First-principles data

crystal, system, method, remark, "segregation energy from layer 6 to layer 4, negative if favorable [eV]"
H-covered GaN(000-1), "neutral Y atom on Ga's site, H on three top atoms in four, 1.05 nm² cell", r²SCAN+rVV10, this method missed its lab check; includes a rearrangement of the surface, -0.25